DFT results

Ni2PTe2 in P63/mmc, Fe_Ni, 1 of 12 replaced by vdW-DF2 (remark: doubtful: it includes the strain energy of another functional's geometry) → substitution energy 0.3 eV
Sc4GeS2 in P21/m, Pb_Ge, 1 of 4 replaced by PBEsol → substitution energy 0.9 eV
Al2NP in P-4m2, C_N, 1 of 8 replaced by LDA (remark: doubtful: it includes the strain energy of another functional's geometry) → substitution energy 3.3 eV
cristobalite-type GeO2 in P41212, Ti_Ge, 1 of 8 replaced by TPSS (remark: doubtful: it includes the strain energy of another functional's geometry) → substitution energy -4.1 eV